Computed values

formula, space group, method, mean distance from the Ag site to its 7 nearest neighbours [Å]
monoclinic ordered AgTa0.5Nb0.5O3, C2, DFT-r2SCAN, 2.885